Computed values

formula & symmetry & system & method & remark & result & lab value \\
\hline
PbGe8C & No. 160 & - & r2SCAN meta-GGA & - & density 5.970 g/cm³; mean distance to the nearest neighbour 2.355 Å; lattice constant a 3.959 Å; lattice constant c 49.20 Å; mean distance from the Pb site to its 4 nearest neighbours 2.642 Å & - \\
lutetium niobate (LuNbO4) & No. 125 & - & r2SCAN meta-GGA & - & density 7.859 g/cm³; mean distance to the nearest neighbour 1.958 Å; lattice constant a 5.279 Å; lattice constant c 5.032 Å; mean distance from the Lu site to its 6 nearest neighbours 2.308 Å & - \\
Ag3SbO4 & No. 218 & +2% uniaxial strain along [110] & r2SCAN meta-GGA & - & density 6.844 g/cm³; mean distance to the nearest neighbour 2.059 Å; shortest distance from Sb to its first shell of neighbours 1.893 Å; longest distance from Sb to its first shell of neighbours 1.902 Å; mean transverse strain -0.866 % & - \\
full-Heusler MnFe2Si & - & +1.6% biaxial strain in the (110) plane & DFT (PBEsol) & - & density 7.540 g/cm³; mean distance to the nearest neighbour 2.382 Å; shortest distance from Mn to its first shell of neighbours 2.388 Å; longest distance from Mn to its first shell of neighbours 2.424 Å; strain normal to the (110) plane -1.195 % & - \\
scandium gallium fluoride (ScGaF6) & No. 148 & - & r2SCAN meta-GGA & - & density 3.550 g/cm³; mean distance to the nearest neighbour 1.903 Å; lattice constant a 5.229 Å; lattice constant c 13.55 Å; mean distance from the Sc site to its 6 nearest neighbours 2.017 Å & - \\
zirconium aluminum nitride (ZrAlN2) & No. 141 & - & r2SCAN meta-GGA & - & density 5.785 g/cm³; mean distance to the nearest neighbour 2.025 Å; lattice constant a 4.433 Å; lattice constant c 8.541 Å; mean distance from the Zr site to its 6 nearest neighbours 2.253 Å & - \\
SrZnGeS4 & No. 82 & - & r2SCAN meta-GGA & - & density 3.507 g/cm³; mean distance to the nearest neighbour 2.358 Å; lattice constant a 6.521 Å; lattice constant c 7.883 Å; mean distance from the Sr site to its 4 nearest neighbours 3.068 Å & SrZnGeS4 (orthorhombic, Fdd2): density 3.612 g/cm³ (X-ray density) \\
AlLuO3 & P-6m2 & - & r2SCAN meta-GGA & - & density 5.932 g/cm³; mean distance to the nearest neighbour 2.019 Å; lattice constant a 5.443 Å; lattice constant c 2.727 Å; mean distance from the Al site to its 6 nearest neighbours 1.977 Å & AlLuO3 (perovskite, Pnma): density 8.3 g/cm³ (single crystal, Ce-activated) \\
Ba2IrNiO6 & Fm-3m & +2% biaxial strain in the (001) plane & HSE06 hybrid DFT & doubtful: two programs disagree under PBEsol & density 7.787 g/cm³; mean distance to the nearest neighbour 2.122 Å; shortest distance from O to its first shell of neighbours 1.913 Å; longest distance from O to its first shell of neighbours 2.159 Å; strain normal to the (001) plane -1.750 % & - \\
zinc metasilicate (ZnSiO3) & No. 38 & - & HSE06 hybrid DFT & - & density 3.593 g/cm³; mean distance to the nearest neighbour 1.696 Å; lattice constant a 2.882 Å; lattice constant b 5.420 Å; lattice constant c 8.372 Å; mean distance from the Si site to its 4 nearest neighbours 1.648 Å & ZnSiO3 (amorphous): density 3.86 g/cm³ (glass) \\
ordered Mg0.5Hg0.5S & No. 31 & - & HSE06 hybrid DFT & - & density 5.308 g/cm³; mean distance to the nearest neighbour 2.397 Å; lattice constant a 3.810 Å; lattice constant b 7.795 Å; lattice constant c 6.089 Å; mean distance from the S site to its first shell of neighbours 2.630 Å & - \\
manganese cobalt germanide (Mn3Co4Ge2) & No. 164 & - & DFT (PBEsol) & - & density 8.883 g/cm³; mean distance to the nearest neighbour 2.435 Å; lattice constant a 3.988 Å; lattice constant c 7.406 Å; mean distance from the Mn site to its 8 nearest neighbours 2.456 Å & - \\
copper zinc telluride (CuZn3Te4) & No. 215 & -1% biaxial strain in the (110) plane & r2SCAN meta-GGA & - & density 5.867 g/cm³; mean distance to the nearest neighbour 2.578 Å; shortest distance from Te to its first shell of neighbours 2.549 Å; longest distance from Te to its first shell of neighbours 2.629 Å; strain normal to the (110) plane 0.935 % & - \\
yttrium zinc gallium germanide (Y3ZnGa3Ge2) & No. 189 & - & r2SCAN meta-GGA & - & density 6.339 g/cm³; mean distance to the nearest neighbour 2.746 Å; lattice constant a 7.101 Å; lattice constant c 4.118 Å; mean distance from the Y site to its 11 nearest neighbours 3.109 Å & - \\
diindium pentatelluride (In2Te5) & No. 87 & - & r2SCAN meta-GGA & - & density 5.702 g/cm³; mean distance to the nearest neighbour 2.865 Å; lattice constant a 8.250 Å; lattice constant c 7.425 Å; mean distance from In to its 4 nearest neighbours 2.835 Å & - \\
Zr2Ti2CoIrSi4 & C222 & - & r2SCAN meta-GGA & - & density 6.798 g/cm³; mean distance to the nearest neighbour 2.476 Å; lattice constant a 5.431 Å; lattice constant b 10.63 Å; lattice constant c 5.427 Å; mean distance from the Ti site to its 8 nearest neighbours 2.579 Å & - \\
intermetallic Ta2Mn2IrRh3 & No. 69 & - & DFT (PBEsol) & - & density 14.47 g/cm³; mean distance to the nearest neighbour 2.687 Å; lattice constant a 7.461 Å; lattice constant b 7.735 Å; lattice constant c 7.737 Å; mean distance from Ir to its 12 nearest neighbours 2.703 Å & - \\
intermetallic Ta2Al & No. 189 & - & r2SCAN meta-GGA & - & density 12.41 g/cm³; mean distance to the nearest neighbour 2.873 Å; lattice constant a 5.078 Å; lattice constant c 4.659 Å; mean distance from the Ta site to its 12 nearest neighbours 2.909 Å & Ta2Al (P42/mnm): density 12.774 g/cm³ (X-ray) \\
SmLa2O4Br & No. 123 & - & DFT (PBEsol) & - & density 6.359 g/cm³; mean distance to the nearest neighbour 2.451 Å; lattice constant a 4.009 Å; lattice constant c 9.295 Å; mean distance from the La site to its 4 nearest neighbours 2.263 Å & - \\
Cs2CaCdBr6 & Fm-3m & - & HSE06 hybrid DFT & - & density 4.120 g/cm³; mean distance to the nearest neighbour 3.033 Å; lattice constant a 11.31 Å; mean distance from the Ca site to its 6 nearest neighbours 2.876 Å & - \\
LiHTe & P21/m & - & DFT (PBEsol) & - & density 4.001 g/cm³; mean distance to the nearest neighbour 1.949 Å; lattice constant a 4.117 Å; lattice constant b 4.415 Å; lattice constant c 6.292 Å; β of the conventional cell 100.4 ° & - \\
LiCuGa2SeS3 & Cm & - & HSE06 hybrid DFT & - & density 3.991 g/cm³; mean distance to the nearest neighbour 2.328 Å; lattice constant a 7.484 Å; lattice constant b 7.576 Å; lattice constant c 6.749 Å; β of the conventional cell 123.1 ° & - \\
Heusler TiCo2Al & Fm-3m & +2% uniaxial strain along [110] & r2SCAN meta-GGA & - & density 6.490 g/cm³; mean distance to the nearest neighbour 2.502 Å; shortest distance from Co to its first shell of neighbours 2.502 Å; longest distance from Co to its first shell of neighbours 2.540 Å; mean transverse strain -0.426 % & - \\
Hf4InC2As & No. 187 & - & r2SCAN meta-GGA & - & density 11.51 g/cm³; mean distance to the nearest neighbour 2.453 Å; lattice constant a 3.369 Å; lattice constant c 13.62 Å; mean distance from the In site to its 12 nearest neighbours 3.253 Å & - \\
yttrium copper phosphide (YCuP) & No. 189 & - & r2SCAN meta-GGA & - & density 5.868 g/cm³; mean distance to the nearest neighbour 2.630 Å; lattice constant a 6.827 Å; lattice constant c 3.859 Å; mean distance from the Cu site to its 12 nearest neighbours 2.869 Å & - \\
ScGaSe2Te & Imm2 & - & DFT (PBEsol) & - & density 5.247 g/cm³; mean distance to the nearest neighbour 2.647 Å; mean distance from Sc to its 6 nearest neighbours 2.737 Å; mean distance from Ga to its 6 nearest neighbours 2.687 Å & - \\
intermetallic CaGa4 & No. 139 & - & r2SCAN meta-GGA & - & density 5.338 g/cm³; mean distance to the nearest neighbour 2.674 Å; lattice constant a 4.322 Å; mean distance from the Ca site to its 16 nearest neighbours 3.358 Å & a = 4.365, c = 10.65 Å (BaAl4 type) \\
intermetallic SrCaMg3Ga & No. 160 & - & r2SCAN meta-GGA & - & density 2.757 g/cm³; mean distance to the nearest neighbour 3.228 Å; mean distance from Ca to its 16 nearest neighbours 3.633 Å; mean distance from Sr to its 16 nearest neighbours 3.634 Å & - \\
titanium niobium molybdenum oxide (TiNbMo2O6) & No. 146 & - & r2SCAN meta-GGA & - & density 6.431 g/cm³; mean distance to the nearest neighbour 2.026 Å; lattice constant a 4.996 Å; lattice constant c 15.36 Å; mean distance from the Nb site to its 6 nearest neighbours 2.154 Å & - \\
Ni2GeO6 & No. 12 & - & r2SCAN+rVV10 & - & density 5.255 g/cm³; mean distance to the nearest neighbour 1.863 Å; lattice constant a 11.90 Å; lattice constant b 2.807 Å; lattice constant c 5.522 Å; β of the conventional cell 101.5 ° & - \\
Hf2RuN & Immm & - & DFT (PBEsol) & - & density 12.86 g/cm³; mean distance to the nearest neighbour 2.093 Å; lattice constant a 3.150 Å; lattice constant b 4.057 Å; lattice constant c 9.536 Å; mean distance from the Ru site to its 2 nearest neighbours 2.029 Å & - \\
Zn2OS & No. 122 & - & HSE06 hybrid DFT & - & density 4.806 g/cm³; mean distance to the nearest neighbour 2.088 Å; lattice constant a 4.998 Å; lattice constant c 9.896 Å; mean distance from Zn to its 2 nearest neighbours 2.007 Å & - \\